First-principles data

At the DFT-r2SCAN level, YTaFe2 (space group P4/mmm) shows a plasma frequency ω$_{p}$ of 3.94 eV, an rms Fermi velocity ⟨v_F²⟩^(1/2) of 3.42 ×10⁵ m/s, a ρ·λ of 13.1 ×10⁻¹⁶ Ω m², a lowest free-carrier plasma energy of 2.97 eV, a highest plasma frequency ω$_{p}$ in any direction of 4.35 eV and an electrical resistivity times electron mean free path (ρ·λ) for transport along the best axis of 11.2 ×10⁻¹⁶ Ω m².
At the r2SCAN+rVV10 level, AgBr$_{8}$Ga$_{2}$In (space group P$\bar{3}$, No. 147) shows a hole effective mass in the ab plane of 3.7 m_0 and a hole effective mass along the c axis of 3.1 m_0.